Calculated properties

Q: What does LAK on r²SCAN geometries give for an O atom (neighbours Ga at 1.83 Å (which has 3 O), Zn at 1.96 Å (4 O), In at 2.02 Å (5 O); 3.1 Å from the defect) at an O vacancy (charge +1; the missing O was bonded to 1 In, 1 Ga and 1 Zn; nearest metals Ga at 1.9 Å, Zn at 2.3 Å, In at 2.5 Å, Zn at 3.2 Å and In at 3.4 Å) in amorphous form of InGaZnO$_{4}$ (remark: a learned potential made the glass; it may ionize in a larger cell; this form is never the stable one in HSE06)?
A: The net s spin on the atom (in its PAW sphere) is 0.006 electrons and the net p spin on the atom (in its PAW sphere) is 0.028 electrons.

Q: What does HSE06 on r²SCAN geometries give for a Ga atom (neighbours O at 1.90, 1.90, 1.92, 1.99 and 2.00 Å; nearest metal Ga at 2.84 Å; 3.65 Å from the defect) at an O vacancy (charge +1; the missing O was bonded to 3 Ga; nearest metals Ga at 1.7 Å, Ga at 2.1 Å, Ga at 2.4 Å, Ga at 2.6 Å and Ga at 3.3 Å) in amorphous form of Ga$_{2}$O$_{3}$ (remark: a learned potential made the glass; this form is never the stable one in HSE06)?
A: The net s spin on the atom (in its PAW sphere) is 0.002 electrons, the net p spin on the atom (in its PAW sphere) is 0.002 electrons and the net d spin on the atom (in its PAW sphere) is 0.001 electrons.